{"formula": "Si(111) with every top Si atom bearing a single H", "case": "etch step (*Si)3SiH + H2O(g) → (*Si)3Si(OH) + H2(g) (H2O replacing H), 1.15 nm² surface cell", "xc": "transition-state theory on rev-vdW-DF2//r2SCAN+rVV10", "remark": "r2SCAN+rVV10 missed its lab check on barriers", "log10 of the rate of crossing the barrier in s⁻¹ (from the gas at 1 Torr, per free site, 25 °C)": -19.3, "log10 of the rate of crossing the barrier in s⁻¹ (from the gas at 1 Torr, per free site, 250 °C)": -9.9, "log10 of the rate of crossing the barrier in s⁻¹ (from the gas at 1 Torr, per free site, 600 °C)": -4.7}
{"formula": "a-SiO2 surface, OH coverage 4.1 nm⁻²", "case": "etch step (*O)3Si(OH) + HCl(g) → (*O)3SiCl + H2O(g) (HCl replacing OH), initial first coordination shell of one Si: four O neighbors at 1.59, 1.61, 1.64, 1.65 Å, in-plane cell area 1.45 nm²", "xc": "transition-state theory on rev-vdW-DF2//r2SCAN+rVV10", "remark": "r2SCAN+rVV10 missed its lab check on barriers; a lower path may exist; one patch of a glass that a learned potential made; one site of one small amorphous model; the surface is metastable, as it has a lower form", "log10 of the rate of crossing the barrier in s⁻¹ (from the gas at 1 Torr, per free site, 25 °C)": -15.1, "log10 of the rate of crossing the barrier in s⁻¹ (from the gas at 1 Torr, per free site, 250 °C)": -7.5, "log10 of the rate of crossing the barrier in s⁻¹ (from the gas at 1 Torr, per free site, 600 °C)": -3.4, "log10 of the rate constant of crossing the barrier in s⁻¹ (from the adsorbed state, 25 °C)": -12.4, "log10 of the rate constant of crossing the barrier in s⁻¹ (from the adsorbed state, 250 °C)": -1.7, "log10 of the rate constant of crossing the barrier in s⁻¹ (from the adsorbed state, 600 °C)": 4.0}